DFT results

Compound & Space group & Case & Functional & Result \\
\hline
MgCd6Te7 & R3m & - & vdW-DF2 & electron effective mass m* 0.06 m0 \\
tetragonal Ca2MgAg4Al3 & P-4m2 & constrained to the Ca2MgAg4Ga3 lattice & PET-MAD-S 1.6 (machine-learned potential) & elastic constant C44 32.26 GPa; Poisson's ratio (Voigt–Reuss–Hill average) 0.387 \\
rhombohedral Sb2Ga2Se3Te3 & R3m & - & rev-vdW-DF2 & calculated density 6.147 g/cm3; nearest-neighbor distance averaged over all atoms 2.825 angstrom; cell length a 4.031 angstrom; cell parameter along the c axis 57.74 angstrom; Ga-site bond length averaged over the 6 nearest neighbours 2.765 angstrom \\
Hf5SSe9 & P3m1 & - & HLE17 & directionally averaged hole effective mass (harmonic mean) 0.336 m0 \\
trigonal B6NP4As & P3m1 & - & GW (G0W0@HSE06) & calculated band-gap energy 1.47 eV \\
monoclinic FePd4Ni4 & C2/m & under biaxial strain of +2% in the (100) plane, other dimensions fixed & r2SCAN & D(E) averaged from about 0.2 eV below to about 0.2 eV above E_F 0.908 states/eV per atom; spin polarization around the Fermi energy -76.05 %; largest local magnetic moment (spin contribution) 3.499 μB; E_strained − E_unstrained 13.27 meV per atom; direction-averaged in-plane stress σ_ip (positive for tension) 7.862 GPa \\
Ti3Ge & Pm-3n & - & LDA & D(E) averaged from about 0.2 eV below to about 0.2 eV above E_F 1.469 states/eV per atom; shear modulus (VRH average) 64.65 GPa; VRH-averaged elastic modulus E 169.1 GPa; elastic constant C11 252.9 GPa; elastic constant C12 93.17 GPa; elastic constant C44 56.09 GPa \\
trigonal Nb2Ni3Si4 & P-3m1 & - & LDA & D(E) averaged from about 0.2 eV below to about 0.2 eV above E_F 0.383 states/eV per atom \\
Mo2WRu4Co & C2/m & at 2.5 GPa & r2SCAN & D(E) averaged from about 0.2 eV below to about 0.2 eV above E_F 0.816 states/eV per atom \\
tetragonal CsRbNbCl4Br2 & I-4m2 & - & PBEsol+DMFT & long-time d-shell moment in the paramagnet (maximum over sites) 0.929 μB; maximum instantaneous local moment of a d shell 1.617 μB \\
tetragonal Zn2SnO4 & I-42d & at 2.5 gigapascals & BLYP & calculated band-gap energy 1.29 eV \\
tetragonal W5Mn3 & I4/mmm & constrained to the Fe5Mn3 lattice & r2SCAN & D(E) averaged from about 0.2 eV below to about 0.2 eV above E_F 0.739 states/eV per atom; shear modulus (VRH average) 198.9 GPa; VRH-averaged elastic modulus E 536.1 GPa; elastic constant C11 853.0 GPa; elastic constant C12 450.9 GPa; elastic constant C13 472.0 GPa \\